TiN(111), with a full layer of O in the places of the next N, and H on one O in three versus amorphous SiO2 with 4.1 OH per nm², initial uptake of HfCl4 after the inhibitor trimethoxy(propyl)silane (100 Pa; a full layer wherever it stays), precursor at 10 Pa
functional: transition-state theory on optB88-vdW//r²SCAN+rVV10 (no better than guessing on published processes)
remark: r2SCAN+rVV10 missed its lab check on sticking probabilities; first steps on ideal surfaces, not a film's selectivity; one patch of a glass that a learned potential made; the slab has a lower form; this approach missed its lab check on selectivity; uptake on oxidised TiN may be too high
log10 of the uptake rate on oxidised TiN over that on SiO2 (150 °C): -6.5
log10 of the uptake rate on oxidised TiN over that on SiO2 (250 °C): 1.4
log10 of the uptake rate on oxidised TiN over that on SiO2 (350 °C): 1.1